Calculated properties

Formula & Symmetry & System & Functional & Mean biaxial stress (tension positive) [GPa] \\
\hline
monoclinic Ge₂Sb₂Te₅ & Cm & +1% biaxial strain in the (001) plane & PBEsol & 1.005 \\